{"compound": "InGaZnO4", "space_group": "P2/m", "system": "Sn on Ga's site next to a vacancy of In, with its cations ordered, on the In site with 6 O neighbours at a mean 2.19 Å, net spin 1 μB at charge -1 and 0 μB at charge -2", "method": "HSE", "remark": "the same atoms are lower as another defect; from an extrapolated curve; such values missed their lab check", "relaxation energy in charge state -1, from the equilibrium geometry of charge state -2 [eV]": 1.02, "HR factor, q = -1, starting at the q = -2 geometry": 32}
{"compound": "reaction CH3CH(CH3)OH* → CH3CH(CH2)OH* + H* on Ir(111) precovered with 1.9 hfac per nm²", "system": "1.61 nm² cell, hfac: hexafluoroacetylacetonate", "method": "harmonic transition-state theory on RPBE//rev-vdW-DF2", "remark": "may be too fast, as any rise to the separated fragments isn't counted; the reactant is unbound in this method, so this means little", "log10(k_f/s⁻¹) at 200 °C": 5.8, "log10(k_f/s⁻¹) at 300 °C": 7.0, "log10(k_f/s⁻¹) at 400 °C": 7.9}
{"compound": "wurtzite GaN", "system": "(As(N) + As(N)) complex, charge +1, spin 1/2, about Cs symmetry, nucleus: Ga with 3 N at 1.92 to 1.93 Å and 1 As at 2.28 Å, 2.28 Å from the atom with the most spin, mean of 2 alike", "method": "HSE", "remark": "the isotropic part lacks core polarization", "isotropic hf interaction constant a of ⁶⁹Ga [MHz]": -26.2, "anisotropic part (A∥ − a_iso)/2 of the ⁶⁹Ga hyperfine interaction [MHz]": -1.20}
{"compound": "amorphous 1:2:1 indium-gallium-zinc oxide", "system": "O atom (neighbours Ga at 1.87 Å (which has 4 O), Zn at 1.92 Å (4 O), Zn at 1.97 Å (4 O), Zn at 2.06 Å (4 O)), pristine structure from quench run 7, 1 eV line broadening, absolute energy scale set by the measured peak of ZnO", "method": "r2SCAN with half a core hole", "remark": "such values missed their lab check; a learned potential made the glass", "O K-edge onset energy (σ = 0.25 Mb) [eV]": 533.04, "normalized first moment of the O K-edge XAS spectrum over 528–548 eV [eV]": 538.93, "O K-edge NEXAFS peak position (1st of 2) [eV]": 536.3, "position of the 2nd of 2 oxygen K-edge absorption peaks [eV]": 538.2}
{"compound": "a-InGaO (In:Ga = 1:1)", "system": "Ga atom (bonded to 4 O at 1.84 to 1.89 Å), no defects, quench #8", "method": "HSE06 on r2SCAN geometries", "remark": "such values missed their lab check; a learned potential made the glass", "⁷¹Ga QCC (C_Q) [MHz]": 20.0}
{"compound": "amorphous 1:3:2 indium-gallium-zinc oxide", "system": "H on metal at an O vacancy holding one H (charge -1; with two electrons trapped on metals)", "method": "r²SCAN", "remark": "such values missed their lab check, which had only other elements; a learned potential made the glass; some sites may ionize in a larger cell; some sites aren't minima in HSE06; some sites include a lasting rearrangement of the glass; most sites are probably less stable than at charge +1", "absolute ²H quadrupole coupling constant C_Q, averaged over 26 sites [MHz]": 0.066, "lower end of the range of ²H C_Q magnitudes at 26 sites [MHz]": 0.036, "²H nuclear quadrupole coupling constant C_Q (absolute value, maximum over 26 sites) [MHz]": 0.088, "1σ variation over 26 sites in the unsigned ²H NMR quadrupolar coupling C_Q [MHz]": 0.015, "mean magnitude of the nuclear quadrupole coupling constant C_Q of ²H over the 6 sites bonded to 1 Ga [MHz]": 0.077, "average of abs(C_Q) for hydrogen-2 over the 9 sites where it is bound to 1 Ga and 1 Zn [MHz]": 0.069}
{"compound": "bixbyite In2O3", "system": "(O(i) + Ti(In)) complex, charge state +1, at the In site coordinated by 6 O at 2.13–2.23 Å", "method": "r²SCAN", "remark": "such values missed their lab check, which had only other elements", "initial-state ΔBE(In 3d) vs. defect-free crystal (single atom at r = 3.0 Å from defect center) [eV]": 0.52, "initial-state ΔBE(In 3d) vs. defect-free crystal (single atom at r = 3.2 Å from defect center) [eV]": 0.29, "initial-state contribution to the In 3d XPS binding-energy shift from the pristine crystal, averaged over 2 atoms 3.4 Å from the defect centre [eV]": 0.42, "initial-state ΔBE(In 3d) vs. defect-free crystal (single atom at r = 3.6 Å from defect center) [eV]": 0.43, "initial-state ΔBE(In 3d) vs. defect-free crystal (single atom at r = 3.9 Å from defect center) [eV]": 0.30}
{"compound": "Mg3CdTe4", "space_group": "P-43m", "system": "Ta(Cd), alloy with an ordered atomic arrangement", "method": "r2SCAN+rVV10", "distance between Ta and its nearest neighbor Te in the +3 charge state [Å]": 2.61, "tantalum displacement from the lattice site in the +3 charge state [Å]": 0.02, "distance between Ta and its nearest neighbor Te in the 0 charge state [Å]": 2.79, "tantalum displacement from the lattice site in the 0 charge state [Å]": 0.09}
{"compound": "HfO2(-111) (monoclinic, hydroxylated, terminal OH 2.3/nm², bridging OH 2.3/nm²)", "system": "band of the O-H stretch of hydrogen-bonded OH bonded to two Hf (the lower in wavenumber of 2 such; one mode per cell) at the reacting site before the step O-H* + O-MoO2Cl* → (O)2MoO2* + HCl (earlier: MoO2Cl2 binds at O-H and loses Cl as HCl), in-plane cell area of 1.3 nm²", "method": "r2SCAN+rVV10", "remark": "not checked against measurements; other bonds also changed, which the equation doesn't show", "infrared band strength per cell for out-of-plane polarisation [km/mol]": 22}
{"compound": "EtOH adsorbed on amorphous Ta2O5 with 4.7 OH per nm²", "system": "undissociated, 0.79 molecules/nm²", "method": "r2SCAN+rVV10", "remark": "not checked against measurements; one small patch, and a learned potential made the glass; the surface is metastable, as it has a lower form", "E_ad (negative values indicate attraction to the surface) [eV]": -1.04}
{"compound": "HfZrO4", "space_group": "Pc", "system": "Fe(Hf), net spin moment: 5 μB for charge +1, 6 μB for charge 0", "method": "r²SCAN", "remark": "the same atoms are lower as another defect; the spin is unsure; a lower electronic state was found; such barriers missed their lab check, and real ones can be far lower", "classical electron capture barrier at charge +1 from the configuration coordinate diagram [eV]": 1.56}
{"compound": "4H-SiC", "space_group": "P63mc", "system": "(P(Si) + Cl(C)) complex, 4H polytype, charge +1, spin 1/2, on the hexagonal site of C and the hexagonal site of Si, about Cs symmetry, nucleus: C with 4 Si at 1.83 to 1.90 Å, 1.83 Å from the atom with the most spin", "method": "PBEsol on HSE06 geometries", "isotropic ¹³C hyperfine coupling constant [MHz]": 24.5, "dipolar ¹³C hyperfine coupling constant T (A∥ = a_iso + 2T) [MHz]": 1.26, "spin-up minus spin-down electron count in the atom's Voronoi cell [electrons]": 0.027}
{"compound": "Si-I", "system": "(Cu(i) + Sn(Si)) complex, charge 0, spin 1/2, about C2v symmetry, nucleus: Si with 4 Si at 2.36 to 2.39 Å and 1 Cu at 2.44 Å, 2.44 Å from the atom with the most spin, mean of 2 alike", "method": "r2SCAN on HSE06 geometries", "remark": "probably depends on the cell's size", "spin-up minus spin-down electron count in the atom's Voronoi cell [electrons]": 0.019}
{"compound": "Mo substitutional for Cu at the θ-CuAl2 (211) twin boundary", "system": "solute swapped for a Cu atom 0.7 Å from the plane of the boundary, one per 0.74 nm² of boundary area", "method": "r²SCAN", "remark": "not checked against measurements", "segregation energy relative to a substitutional site in bulk CuAl2 (negative = favorable segregation) [eV]": -0.42}
{"compound": "SiH2Cl2 adsorbed on the CH3-precovered Si-terminated TaSi2(10-12) surface (7.9 CH3/nm²)", "system": "in-plane cell area 1.53 nm²", "method": "r2SCAN+rVV10//rev-vdW-DF2", "remark": "the same calculation in rev-vdW-DF2 missed its lab check on clean surfaces; the surface itself rearranges; an adsorbed state may be short-lived; it may split as it lands; the layer has a lower arrangement that the search missed", "adsorption energy, with more negative values meaning stronger binding [eV]": -0.57}
{"compound": "a-InZnO (In:Zn = 1:2)", "system": "Zn atom (bonded to 4 O; 2.40 Å from the defect) at interstitial H (charge -1; as a hydroxyl; nearest metals Zn at 2.2 Å, Zn at 2.4 Å, Zn at 2.5 Å, Zn at 2.5 Å and Zn at 2.6 Å)", "method": "HSE06 on r2SCAN geometries", "remark": "such values missed their lab check; a learned potential made the glass; it may ionize in a larger cell; metals trap two of the electrons, and in HSE06 such forms are almost never as stable as charge +1; includes a lasting rearrangement of the glass", "⁶⁷Zn quadrupolar coupling constant C_Q [MHz]": 25.0}
{"compound": "Si–N bond cleavage by aqueous OH⁻ in the silicon nitride cluster model Si(NH2)2F-NHSiH3", "system": "explicit solvation by 6 further H2O, 1 mol dm⁻³ etchant, by an associative mechanism", "method": "ωB97M-V/SMD//B3LYP-D4", "remark": "this method missed its lab check", "E_elec(RC) rel. to isolated reactants [kJ mol⁻¹]": -34.1, "relative electronic energy of TS1 (Si–O formation and H transfer, separated reactants set to zero) [kJ mol⁻¹]": -20.6, "electronic energy of INT1 (adduct) relative to the isolated reactants [kJ mol⁻¹]": -88.0, "ΔE_elec of the H-transfer transition state TS2 vs. separated reactants [kJ mol⁻¹]": -47.2, "ΔE_el(separated reactants → adduct IM2) [kJ mol⁻¹]": -54.5, "electronic energy at the third saddle point (breaking Si···N bond, transfer of H) with the separated reactants taken as zero [kJ mol⁻¹]": -51.9}
{"compound": "clean α-Al2O3(0001)", "system": "C atom (bonded to O and Co, and to O of the surface) of intact adsorbed dicobalt hexacarbonyl tert-butylacetylene, θ = 0.73 nm⁻²", "method": "r2SCAN ΔSCF on r2SCAN+rVV10 geometries", "remark": "not checked against measurements; a bond of the surface opens", "initial-state part of the C 1s shift (relative to C bonded to O and Co in gaseous CCTBA, a mean over 6 such atoms) [eV]": 1.24}
{"compound": "amorphous In-Zn oxide (In:Zn = 1:1)", "system": "O atom (bonded to 2 In and 1 Zn at 1.94 to 2.23 Å), defect-free, quenched sample 7", "method": "HSE06 on r2SCAN geometries", "remark": "such values missed their lab check; a learned potential made the glass", "oxygen-17 quadrupolar coupling C_Q [MHz]": -5.56}
{"compound": "the reaction Ru(Me-amd)2* → Ru(CH3NC(CH3)NCH2)(Me-amd)* + H* on Al/Ru-terminated RuAl(110)", "system": "Me-amd: N,N'-dimethylacetamidinate", "method": "harmonic transition-state theory on rev-vdW-DF2", "remark": "this method missed its lab check on barriers", "log10(k_f/s⁻¹) at 200 °C": 7.6, "log10(k_f/s⁻¹) at 300 °C": 8.5, "log10(k_f/s⁻¹) at 400 °C": 9.1, "300 °C reverse rate constant per site at unit coverages, log10(k/s⁻¹)": 4.9}
{"compound": "isolated P adatom on Rh(111)", "method": "GGA-PBEsol", "remark": "not checked against measurements", "E_ads (vs. isolated atom, negative = bound) [eV]": -6.062}
{"compound": "OH-covered amorphous SiO2 (4.1 nm⁻²)", "system": "etch step (*O)SiF3 + HF(g) + NH3(g) → *OH + NH3(g) + SiF4(g) (HF breaking the last Si-O back bond, with NH3 as the proton's relay; once the site has reacted with 1 HF), initial Si site coordination: 3 F at 1.56/1.57/1.57 Å + 1 O at 1.59 Å, A_cell = 1.45 nm²", "method": "HSE06-D3(BJ)//r2SCAN+rVV10", "remark": "r2SCAN+rVV10 missed its lab check on barriers; a barrierless path may exist; a higher saddle may lie on the way; one patch of a glass that a learned potential made; one site of one small amorphous model; the product is barely a minimum; the saddle covers only a later part of the step; the saddle covers only part of the step; the surface is metastable, as it has a lower form", "reverse barrier height referenced to the adsorbed products [eV]": 0.03}
{"compound": "bixbyite Y2O3", "system": "(Zr(Y) + Si(Y)) complex, charge -1, C1 symmetry, local vibrational mode: the 2nd highest of 2 found about its light atoms, mainly a stretch of O-Si", "method": "r²SCAN", "fraction of the mode's kinetic energy on one O atom 1.72 Å from the defect Si atom": 0.53, "fraction of the mode's kinetic energy localized on the defect's Si atom": 0.22, "kinetic energy distribution (KED) fraction for one oxygen atom in the vicinity of the defect": 0.07, "fraction of the mode's kinetic energy on one O atom 1.71 Å from the defect Si atom": 0.02, "displacement angle θ relative to ⟨110⟩ (defect Si) [°]": 21}
{"compound": "amorphous In-Ga-Zn oxide (In:Ga:Zn = 4:2:3)", "system": "O atom (neighbours Ga at 1.86 Å (which has 4 O), Zn at 1.92 Å (4 O), Zn at 2.05 Å (5 O); 2.64 Å from the defect) at an O vacancy with one H 2.7 Å away (charge -1; as H on metal; the missing O was bonded to 1 In, 1 Ga and 1 Zn; the metals nearest to the vacant site are Zn at 1.8 Å, In at 1.8 Å, In at 2.8 Å, In at 2.9 Å and Ga at 3.1 Å)", "method": "HSE06 on r2SCAN geometries", "remark": "such values missed their lab check; a learned potential made the glass; metals trap two of the electrons, and in HSE06 such forms are almost never as stable as charge +1; the sign means little, as η is near 1", "oxygen-17 quadrupolar coupling C_Q [MHz]": 5.50, "η (EFG)": 0.91}